Simulation summary

At the DFT (r2SCAN) level, tetragonal LiMg2Pt5 in I4/mmm shows a mean net atomic charge of Li from Bader analysis of 0.86 e, a mean net atomic charge of Mg from Bader analysis of 1.64 e and a mean net atomic charge of Pt from Bader analysis of -0.83 e.

According to DFT (r2SCAN), orthorhombic HfPtCu in Cmcm has a mean net atomic charge of Hf from Bader analysis of 1.85 e, a mean net atomic charge of Pt from Bader analysis of -1.76 e and a mean net atomic charge of Cu from Bader analysis of -0.09 e.

At the DFT (r2SCAN) level, rhombohedral SrCaMg2Au4 in R-3m shows a mean net atomic charge of Sr from Bader analysis of 1.42 e, a mean net atomic charge of Ca from Bader analysis of 1.43 e, a mean net atomic charge of Mg from Bader analysis of 1.52 e and a mean net atomic charge of Au from Bader analysis of -1.47 e.

At the DFT (r2SCAN) level, monoclinic NiB4 in Cm shows a mean net atomic charge of Ni from Bader analysis of 0.32 e and a mean net atomic charge of B from Bader analysis of -0.08 e.

At the DFT (r2SCAN) level, Ti6RuAs2 in P-62m shows a mean net atomic charge of Ti from Bader analysis of 1.06 e, a mean net atomic charge of Ru from Bader analysis of -2.54 e and a mean net atomic charge of As from Bader analysis of -1.91 e.

According to r²SCAN+rVV10, Ba8RhPd2 in C2/m has a mean net atomic charge of Ba from Bader analysis of 0.63 e, a mean net atomic charge of Rh from Bader analysis of -1.84 e and a mean net atomic charge of Pd from Bader analysis of -1.60 e.

According to DFT (r2SCAN), orthorhombic Y2FeCoAl4 in Amm2 has a mean net atomic charge of Y from Bader analysis of 1.58 e, a mean net atomic charge of Fe from Bader analysis of -2.64 e, a mean net atomic charge of Co from Bader analysis of -3.22 e and a mean net atomic charge of Al from Bader analysis of 0.67 e.

According to DFT (r2SCAN), hexagonal Mg3Ag3Ga2 in P-62m has a mean net atomic charge of Mg from Bader analysis of 1.57 e, a mean net atomic charge of Ag from Bader analysis of -0.81 e and a mean net atomic charge of Ga from Bader analysis of -1.14 e.

According to DFT (r2SCAN), monoclinic Ca2Ir2InAl3 in Cm has a mean net atomic charge of Ca from Bader analysis of 1.39 e, a mean net atomic charge of Ir from Bader analysis of -3.48 e, a mean net atomic charge of In from Bader analysis of -0.07 e and a mean net atomic charge of Al from Bader analysis of 1.42 e.

At the DFT (r2SCAN) level, tetragonal CrPd15Sb4 in P4/mmm shows a mean net atomic charge of Cr from Bader analysis of 0.95 e, a mean net atomic charge of Pd from Bader analysis of -0.24 e and a mean net atomic charge of Sb from Bader analysis of 0.65 e.

At the DFT (r2SCAN) level, tetragonal FrCuF4 in P4/mbm shows a mean net atomic charge of Fr from Bader analysis of 0.96 e, a mean net atomic charge of Cu from Bader analysis of 1.61 e and a mean net atomic charge of F from Bader analysis of -0.64 e.

According to DFT (r2SCAN), tetragonal AcTcPO in P4/nmm has a mean net atomic charge of Ac from Bader analysis of 2.13 e, a mean net atomic charge of Tc from Bader analysis of 0.19 e, a mean net atomic charge of P from Bader analysis of -0.88 e and a mean net atomic charge of O from Bader analysis of -1.44 e.

According to DFT (r2SCAN), tetragonal Zr3Cu2 in I4/mmm has a mean net atomic charge of Zr from Bader analysis of 0.50 e and a mean net atomic charge of Cu from Bader analysis of -0.75 e.

According to DFT (r2SCAN), orthorhombic La3ScS6 in Pnnm has a mean net atomic charge of La from Bader analysis of 1.92 e, a mean net atomic charge of Sc from Bader analysis of 1.89 e and a mean net atomic charge of S from Bader analysis of -1.28 e.

At the DFT (r2SCAN) level, orthorhombic Ta4SiC2 in Cmcm shows a mean net atomic charge of Ta from Bader analysis of 1.34 e, a mean net atomic charge of Si from Bader analysis of -1.35 e and a mean net atomic charge of C from Bader analysis of -2.01 e.

According to DFT (r2SCAN), La3B2N4 in Immm has a mean net atomic charge of La from Bader analysis of 1.83 e, a mean net atomic charge of B from Bader analysis of 1.27 e and a mean net atomic charge of N from Bader analysis of -2.01 e.